Q: What does GGA-PBEsol give for a sheet of Hf2SeSTe2 (remark: doubtful: it includes the strain energy of another functional's geometry)?
A: The mixing energy relative to isostructural HfSeTe and HfSTe sheets is -0.838 meV atom⁻¹.